stibioclaudetite (SbAsO3); r2SCAN, on the structure from r2SCAN+rVV10; electronic contribution to the dielectric constant (r2SCAN): 4.28